compound, space group, system, method, result
rhombohedral PtNa2I6, R-3, -, HSE06+D3(BJ), elastic constant C13 12.39 GPa; elastic constant C33 25.94 GPa; elastic constant C44 11.95 GPa; Poisson's ratio (Hill average) 0.281
rhombohedral TaS2H, R3m, -, RPA@r²SCAN, energy of formation -1.04 eV/atom
tetragonal Cs2AsCl5, I4mm, in the unit cell of Fr2AsCl5, r2SCAN, mean distance to the nearest neighbour 2.726 Å; mean distance from the Cs site to its 10 nearest neighbours 3.727 Å
tetragonal AlInMg2Sr, I4mm, -, PBEsol, bulk modulus 40 GPa
orthorhombic Sn2ZrSiO8, Cmm2, -, r2SCAN, transverse speed of sound in a polycrystal 4.382 km/s; elastic Debye temperature 650.9 K
1T-vanadium diselenide, P-3m1, -, PBEsol+DMFT, largest lasting moment of a d shell in the paramagnet 0.627 μB; largest instantaneous moment of a d shell 1.929 μB; mass enhancement of the quasiparticles 1.617
cubic platinum monogermanide, P213, -, PBEsol, lowest optical phonon at the zone centre (negative if imaginary) 39.57 cm⁻¹
LaAg2Zn, R-3m, on the lattice of SrAg2Zn, HSE06, density of states within about 0.2 eV of the Fermi level 0.702 states/eV per atom; mean Fermi velocity 4.854 10⁵ m/s
orthorhombic AlV6Ge, Amm2, -, PET-OMat-S (machine-learned potential), bulk modulus 163 GPa
rhombohedral potassium azide, R-3m, -, r2SCAN, mean electron mass 1.05 m_e
tetragonal SnZrO4, I-4m2, "(001) biaxial strain, ε = +0.8%", PET-OMat-S (machine-learned potential), "energy relative to the unstrained cell 1.295 meV/atom; mean in-plane stress, positive in tension 1.762 GPa"
tetragonal PbSiN2, I-42d, -, MS0, volume 13.5 Å³/atom